Computed values

| Formula | Symmetry | Functional | Remark | Result | measured |
|---|---|---|---|---|---|
| Cs3LiGe4 | Cmcm, no. 63 | DFT-r2SCAN | - | mean atomic volume 38 Å³/atom | - |
| Ag7Hg2Cl11 | C2/m, no. 12 | DFT-r2SCAN | - | heat of formation -0.7 eV atom⁻¹ | - |
| LaRh3TlS2 | R-3m, no. 166 | DFT-PBE | - | magnetic moment 0.0 Bohr magnetons per atom | - |
| Mn2Ni2N | P4/mmm | DFT-r2SCAN | - | mean atomic volume 11 Å³/atom | - |
| Al(SO4)F | Pna21, no. 33 | DFT-HSE06 | - | electronic part of the relative permittivity (εel) 2.27; min. optical phonon freq. (Γ point) 65 1/cm; maximum zone-center phonon frequency with LO-TO splitting 1360 1/cm | - |
| manganese aluminate spinel | Fd-3m, no. 227 | r2SCAN+U+rVV10 | - | heat of formation -3.0 eV atom⁻¹ | formation enthalpy = -501.4 kcal/mol (spinel, 298 K) |
| ScPt4Ga | P4/mmm | DFT-r2SCAN | - | mean atomic volume 15 Å³/atom | - |
| Na2AuSb | Cmcm, no. 63 | DFT-HSE06 | - | calculated minimum direct band gap 0.72 eV | - |
| Ti3Cu2As4 | R-3m, no. 166 | DFT-r2SCAN | the magnetic order is undecided | largest local moment 0.22 μB; saturation magnetic polarisation Js 0.03 T; unsigned degree of spin polarisation at EF 37 %; E(lowest non-FM order) − E(FM) -0.9 meV per magnetic atom | - |
| Tl2PtSnS4 | I4/mcm, no. 140 | r2SCAN+rVV10 | - | ρ_calc 7.19 g/cc; atomization energy per atom 3.80 eV atom⁻¹ | - |
| UON | P42/mmc, no. 131 | DFT-r2SCAN | - | magnetic moment 0.3 Bohr magnetons per atom | - |
| RbTlAu2S4 | P4/mnc, no. 128 | DFT-HSE06 | - | calculated minimum direct band gap 2.17 eV; ρ_calc 6.35 g/cc; E_compound − E_competing phases 49 meV atom⁻¹ | - |